- isolated neutral Ta–Re diatomic system, lowest electronic state found: scalar-relativistic r²SCAN highest occupied one-electron energy level at an internuclear separation of 1 Å -3.36 eV, highest occupied one-electron energy level at an internuclear separation of 1.1 Å -3.43 eV, highest occupied one-electron energy level at an internuclear separation of 1.2 Å -3.52 eV, highest occupied one-electron energy level at an internuclear separation of 1.3 Å -3.68 eV, highest occupied one-electron energy level at an internuclear separation of 1.4 Å -3.87 eV, highest occupied one-electron energy level at an internuclear separation of 1.5 Å -4.10 eV
- an isolated pair of neutral Y and Nb atoms, lowest electronic state found: scalar-relativistic r²SCAN highest occupied one-electron energy level at an internuclear separation of 0.8 Å -5.42 eV, highest occupied one-electron energy level at an internuclear separation of 0.9 Å -5.71 eV, highest occupied one-electron energy level at an internuclear separation of 1 Å -4.83 eV, highest occupied one-electron energy level at an internuclear separation of 1.1 Å -5.28 eV, highest occupied one-electron energy level at an internuclear separation of 1.2 Å -3.96 eV, highest occupied one-electron energy level at an internuclear separation of 1.3 Å -4.17 eV